Simulation summary

r2SCAN+rVV10 run on six-coordinate site of α-AlF3(01-12), ligand transfer F* + GaCl3 → Cl* + GaFCl2, which hands Cl to a top Al atom (originally bonded to 6 F), 1.92 nm² supercell finished: d_Cl-Al (new bond, product) = 2.14 Å
HSE06 on r2SCAN geometries run on amorphous In-Zn-O with In:Zn = 5:1, O atom (bonded to 4 In; 3.75 Å from the defect) at an O vacancy holding two H (charge 0; as two H on metals; the missing O was bonded to 2 In and 1 Zn; nearest metals Zn at 2.0 Å, In at 2.2 Å, In at 2.5 Å, Zn at 2.7 Å and In at 3.5 Å) (remark: such values missed their lab check; a learned potential made the glass; includes a lasting rearrangement of the glass; the sign means little, as η is near 1) finished: ¹⁷O quadrupolar coupling constant C_Q = 2.71 MHz
HSE06 ΔSCF on r2SCAN geometries run on amorphous In2O3, In atom (with a share of the trapped electrons; neighbours O at 2.09, 2.12, 2.27 and 2.38 Å; nearest metal In at 3.05 Å; 1.94 Å from the defect) at an O vacancy holding one H (charge -1; as H on metal; the missing O was bonded to 4 In; nearest metals In at 1.9 Å, In at 2.2 Å, In at 2.4 Å, In at 2.4 Å and In at 3.4 Å) (remark: not checked against measurements; a learned potential made the glass; it may ionize in a larger cell; metals trap two of the electrons, and in HSE06 such forms are almost never as stable as charge +1; includes a lasting rearrangement of the glass; without the cell's charged background, about 0.2 eV higher per unit of positive charge) finished: In 3d chemical shift in binding energy, referenced to the average of all In sites in the defect-free film = -0.84 eV
ωB97X-D3(BJ) run on gas-phase insertion reaction of SiHCl with Pt(CH3)2(CO)2 giving Pt(SiHClCH3)(CH3)(CO)2 finished: interatomic distance of the former Pt–C bond in the product = 3.51 Å, MBO of the broken Pt–C bond in the product = 0.00, d(Pt–Si) of the new bond in the product = 2.35 Å, MBO of the newly formed Pt–Si bond in the product = 0.83, d(Si–C) of the new bond in the product = 1.87 Å, MBO of the newly formed Si–C bond in the product = 1.13
HSE06 on r2SCAN geometries run on β-Ga2O3 (C2/m) with 8.33% V occupancy of the Ga sublattice (N_V = 3.2×10²¹ cm⁻³), periodically repeated neutral dopants, site with 6 O neighbors, r2SCAN lattice constants of the pristine host, no SOC (remark: not checked against measurements) finished: calculated average energy of the lowest majority-spin dopant band in the gap above the VB edge = 1.41 eV, calculated E_IB,bottom − E_V for the lowest majority-spin impurity band in the gap = 1.33 eV, calculated upper edge of the lowest impurity band for majority spin in the forbidden gap relative to the valence-band top = 1.47 eV, electron filling of the lowest-lying majority-spin impurity band within the bandgap = 100 %, V character of the lowest majority spin in-gap impurity band = 83 %, fraction on the neighbours of V of the lowest majority-spin impurity band in the gap = 10 %
CCSD(T)//ωB97X-D3(BJ) run on EI fragmentation C2F5CH2OH + e⁻ → [OH]⁺ + CF3CF2CH2 + 2e⁻ (gas phase), parent molecule: 2,2,3,3,3-pentafluoro-1-propanol finished: thermodynamic energy threshold E_thr at 0 K = 16.90 eV
ωB97M-V/SMD//B3LYP-D4 run on first intermediate in the aqueous cleavage of the Zn-O bond of Zn(OH)(H2O)2-OZn(OH)(H2O)2 (a cluster model of an oxide of In, Ga, Zn or Sn, such as IGZO or ITO) by HF2⁻, 3 further explicit waters, etchant at 1 mol/L, a path on which the metal first binds the new group; at this point: with the bond whole and a new group other than water on the metal finished: Wiberg bond index of the Zn–O bond to the leaving group = 0.17, IAO partial charge of the central Zn = 1.55 e, IAO charge on the leaving O = -1.18 e, Wiberg bond order (WBO) of the new zinc–fluorine bond = 0.15
rev-vdW-DF2 run on pristine m-WO3(001), ordered monolayer of the thiol C7H8S (R-SH → RS* + H*, R = benzyl, H* on a surface anion), grafting density 1.84 molecules/nm², 1 per simulation cell (remark: protons moved, so the layer isn't quite the equation's product) finished: number of adsorbate–surface bonds averaged over the molecules = 1 per molecule, S(molecule)–W(surface) bond length = 2.88 Å
binary-encounter-Bethe (BEB) theory on G0W0 levels//ωB97X-D3(BJ) run on gaseous MgEt(NH2), name: amido(ethyl)magnesium (remark: not checked against measurements) finished: electron-impact total ionization cross section (TICS) at 70 eV = 12.6 Å², electron-impact total ionization cross section (TICS) at 100 eV = 11.9 Å², electron-impact total ionization cross section (TICS) at 200 eV = 9.15 Å², electron-impact total ionization cross section (TICS) at 500 eV = 5.23 Å², electron-impact total ionization cross section (TICS) at 1000 eV = 3.13 Å²
HSE06 run on rutile GeO2 (P42/mnm), As on Ge's site next to interstitial H, charge +1, spin 1/2, about C1 symmetry, nucleus: Ge with 6 O at 1.85 to 1.91 Å, 3.41 Å from the atom with the most spin (remark: this charge is never the stable one) finished: ⁷³Ge NQCC (eQV_zz/h) = 17.2 MHz, η = 0.54, atomic spin population (Voronoi partitioning) = 0.006 electrons, local s-channel spin population (PAW-sphere projection) = 0.004 electrons, N_p↑ − N_p↓ in the atom's PAW sphere = 0.002 electrons, N_d↑ − N_d↓ in the atom's PAW sphere = 0.001 electrons
r2SCAN on r2SCAN+rVV10 geometries run on pristine GaN (10-10) facet, surface Ga atom (bonded to 3 N, and to C of the adsorbate; 0.2 Å above the adsorbate-free surface's top heavy atom) beside reacted SiHMe3 (split into C2H7Si (on N) and CH3 (on Ga)), adsorbed at an areal density of 1.01/nm² (remark: other products may be lower) finished: ground-state Bader charge of Ga = 1.51 e, final-state partial charge on Ga from Bader analysis, including the charge of the core hole = 1.81 e
r2SCAN+rVV10 run on monoclinic (P21/c) ZrO2 with Y on 6.25% of the cation sites and Cl on 3.12% of the anion sites, stress-free, one quasi-random Zr30Y2O62Cl2 cell (remark: not checked against measurements) finished: min(a_pc, b_pc, c_pc) = 5.155 Å, second-longest pseudocubic lattice parameter = 5.271 Å, long-axis lattice parameter of the pseudocubic cell = 5.300 Å
RPBE on rescaled rev-vdW-DF2 geometries run on a layer of atomic F on the N-terminated ε-TaN(10-11) surface, 9.5 F atoms/nm² (remark: the same calculation in rev-vdW-DF2 missed its lab check on pure metals) finished: ⟨E_ads⟩ per F, reference HF(g) − ½ H2(g), negative if exothermic = -1.51 eV
r2SCAN+rVV10//rev-vdW-DF2 run on the reaction CCC* → C2* + C* on Al/Cu-terminated η2-CuAl(001) (axes b < c < a) (remark: the same calculation in rev-vdW-DF2 missed its lab check) finished: barrier height from the adsorbed reactant to the transition state = 1.12 eV
HISS run on monoclinic ZrO2 (P21/c), Cl on O's site, on the O site with 3 Zr neighbours at a mean 2.09 Å, net spin 0 μB at charge +3 and 1 μB at charge +2, in a metastable form at charge +2 (remark: it has rearranged away from the named sites; the same atoms are lower as another defect; one charge is never the lowest (negative U); such values missed their lab check) finished: relaxation energy in charge state +2, from the equilibrium geometry of charge state +3 = 3.87 eV
binary-encounter-Bethe (BEB) theory on G0W0 levels//ωB97X-D3(BJ) run on gaseous Cu(dmae)2, name: bis(2-dimethylaminoethoxo)copper (remark: not checked against measurements) finished: rate coefficient for ionization by electron impact (Maxwell–Boltzmann distribution, k_BT_e = 2 eV) = 1.1e-15 m³/s, rate coefficient for ionization by electron impact (Maxwell–Boltzmann distribution, k_BT_e = 3 eV) = 7.5e-15 m³/s, rate coefficient for ionization by electron impact (Maxwell–Boltzmann distribution, k_BT_e = 5 eV) = 4.5e-14 m³/s, rate coefficient for ionization by electron impact (Maxwell–Boltzmann distribution, k_BT_e = 10 eV) = 2.3e-13 m³/s
r2SCAN with semicore states run on amorphous Ga-Zn oxide (Ga:Zn = 5:1), Ga atom (bonded to 4 O at 1.81 to 1.90 Å) (the lower in coupling of 2 such), defect-free, quenched sample 7 (remark: such values missed their lab check; a learned potential made the glass) finished: ⁷¹Ga quadrupole coupling constant (C_Q) = -18.6 MHz
HSE06 ΔSCF on r2SCAN geometries run on monoclinic Ga2O3, complex of a Hf-for-Ga substitution and a Li-for-Ga substitution, charge -1, on the Ga site with 6 O at 1.94 to 2.07 Å, atom: O with 1 Ga at 1.81 Å, 1 Hf at 1.94 Å and 1 Li at 2.13 Å, 1.9 Å from the defect (remark: such values missed their lab check) finished: O 1s core-level shift relative to the same site in the perfect crystal = -0.75 eV, O 1s XPS chemical shift vs. the mean of all oxygen sites in the defect-free crystal = -0.98 eV
HSE06 on r2SCAN+rVV10 geometries run on HfSSe (S-Hf-Se from the top) on HfS2 in the AbC BcA stacking, site letters run upward, cations lowercase and anions uppercase, layers constrained to equal in-plane lattice constants (remark: not checked against measurements) finished: calculated E_g = 1.32 eV
harmonic transition-state theory on r2SCAN+rVV10//rev-vdW-DF2 run on reaction Ir(EtCp)(cod)* → Ir(cyclo[C(CHCH3)CHCHCHCH])(cod)* + H* on Ir(111), cod: 1,5-cyclooctadiene (remark: the same calculation in rev-vdW-DF2 missed its lab check on barriers; an adsorbate's ring lies on the surface, and has nearly left its metal) finished: log10 of the backward rate constant in site⁻¹ s⁻¹ at 300 °C and unit coverages = -18.4
ωB97M-V/SMD//B3LYP-D4 run on second transition state in the aqueous cleavage of the Hf-N bond of HfF3-NH2 (a cluster model of the oxidised surface of a nitride of Hf) by H2O2 (keeping its O-O bond), 3 further explicit waters, etchant at 1 mol/L, a path on which the metal first binds the new group; at this point: 3 H transfers finished: Wiberg bond index of the Hf–N bond to the leaving group = 0.34, IAO partial charge of the central Hf = 1.83 e, IAO charge on the leaving N = -0.80 e
DD-r2SCAN run on 4H-SiC, complex of a Si-on-C antisite and the C vacancy, first defect on the hexagonal (h) and second on the cubic (k) C site, net magnetic moment 0 μB when the charge is 0 and 1 μB when it is -1 (remark: from an extrapolated curve; such barriers missed their lab check, and real ones can be far lower) finished: height of the crossing point above the initial-state minimum in the configuration coordinate diagram, electron capture at q = 0 = 0.01 eV
harmonic transition-state theory on r2SCAN+rVV10//rev-vdW-DF2 run on surface reaction SiH2I2* → SiH2I* + I* on silicon-terminated CoSi2(111) precovered with 0.7 iPr-dad/nm², 1.49 nm² cell, iPr-dad: 1,4-diisopropyl-1,4-diazabutadiene (remark: the same calculation in rev-vdW-DF2 missed its lab check on clean surfaces' barriers; DFT didn't follow the whole path) finished: decadic logarithm of the forward rate coefficient in s⁻¹ at 200 °C = 5.0, decadic logarithm of the forward rate coefficient in s⁻¹ at 300 °C = 6.3, decadic logarithm of the forward rate coefficient in s⁻¹ at 400 °C = 7.2, log10 of the backward rate constant in site⁻¹ s⁻¹ at 300 °C and unit coverages = -9.1, log10 γ (reaction probability per gas-phase collision with the surface, no blocking by the layer, 300 °C) = -5.1
optB86b-vdW on r2SCAN geometries run on Ti5Si3 (P63/mcm), Ga migration by the vacancy mechanism, on Ti's site, paired with a vacancy of Ti (remark: not checked against measurements) finished: solute–vacancy binding enthalpy at 0 K (positive when the pair is bound) = 0.29 eV
ωB97X-D3(BJ) run on gas-phase protonolysis TS for Si(CH3)4 + CH3CH2OH → Si(CH3)3(OCH2CH3) + CH4, singlet pathway finished: H-C distance (forming bond) = 1.54 Å, Mayer bond order (MBO) of the H–C bond being formed = 0.32
ωB97M-V//ωB97X-D3(BJ) run on ligand-exchange pathway from GaH2(C2H5) + SiH4 to GaH3 + SiH3CH2CH3 in the gas phase (remark: not checked against measurements) finished: H(products) − H(reactants) at 298 K = -12.1 kJ mol⁻¹, molar Gibbs energy change on reaction at 100 °C and a pressure of 1 bar = -11.7 kJ mol⁻¹, molar Gibbs energy change on reaction at 200 °C and a pressure of 1 bar = -11.7 kJ mol⁻¹, molar Gibbs energy change on reaction at 300 °C and a pressure of 1 bar = -11.9 kJ mol⁻¹, molar Gibbs energy change on reaction at 400 °C and a pressure of 1 bar = -12.0 kJ mol⁻¹
harmonic transition-state theory on r2SCAN+rVV10//rev-vdW-DF2 run on reaction Ti(N(CH3)2)3Cp(NH)* → Ti(N(CH3)2)3(Cp)* + NH* on N/Ti-terminated TiN(100) (remark: the same calculation in rev-vdW-DF2 missed its lab check on barriers; a much lower path may exist) finished: decadic logarithm of the forward rate coefficient in s⁻¹ at 200 °C = -6.5, decadic logarithm of the forward rate coefficient in s⁻¹ at 300 °C = -2.5, decadic logarithm of the forward rate coefficient in s⁻¹ at 400 °C = 0.3, log10 of the backward rate constant in site⁻¹ s⁻¹ at 300 °C and unit coverages = 2.3
r2SCAN+rVV10 run on wz-AlN:Zn,Hf with 8.33% Zn and 8.33% Hf as percentages of all cation sites, (0001) thin film, 0% epitaxial strain, one Al40Zn4Hf4N48 SQS supercell, lowest unconstrained path found for ferroelectric switching of 48 f.u. finished: volume per cation at the transition state = 21.89 Å^3, saddle-point c/a ratio = 1.600, calculated E_g (at the transition state) = 2.81 eV
r2SCAN run on interstitial Ge in amorphous W39Si23N38, geometry-optimized from the largest cavities, site average (remark: a learned potential made the glass) finished: atoms-in-molecules (AIM) charge on Ge at the saddle of the easiest diffusion jump = 0.57 e, Bader volume of Ge at the saddle point of the lowest-barrier hop = 15.9 Å^3, Ge magnetic moment at the saddle point of the easiest hop = 0 μB, first-neighbor distance of Ge at the saddle of the hop with the lowest activation energy = 1.96 Å
r2SCAN on HSE06 geometries run on AlN, complex of a Zr-for-Al substitution and a Zr-for-Al substitution, charge -1, spin 1/2, about Cs symmetry, nucleus: Al with 4 N at 1.83 to 1.90 Å, 3.25 Å from the atom with the most spin, mean of 2 alike finished: ²⁷Al quadrupolar coupling constant = -3.24 MHz, atomic spin population (Voronoi partitioning) = 0.005 electrons
BEEF-vdW on rev-vdW-DF2 geometries run on adsorbate-free Rh(111) surface, ordered monolayer of the carboxylic acid C8H8O2 (R-COOH → RCOO* + ½ H2, R = benzyl), grafting density 4.6 molecules/nm², 2 per simulation cell (remark: not checked against measurements) finished: average reaction energy per adsorbate (uncoated surface and gas as reference, negative = favourable) = -0.56 eV, Φ_bare = 5.36 eV
r2SCAN ΔSCF run on amorphous Ga-Zn oxide (Ga:Zn = 1:5), Ga atom (with a share of the trapped electrons; neighbours O at 1.91, 1.94 and 1.95 Å; nearest metal Zn at 2.42 Å; 1.6 Å from the defect) at an O vacancy with one H 2.8 Å away (charge -1; as H on metal; the missing O was bonded to 1 Ga and 2 Zn; the metals nearest to the vacant site are Zn at 1.5 Å, Ga at 1.6 Å, Zn at 1.9 Å, Zn at 3.2 Å and Zn at 3.5 Å) (remark: not checked against measurements; a learned potential made the glass; metals trap two of the electrons, and in HSE06 such forms are almost never as stable as charge +1; without the cell's charged background, about 0.2 eV higher per unit of positive charge) finished: Ga 2p chemical shift in binding energy, referenced to the average of all Ga sites in the defect-free film = -0.29 eV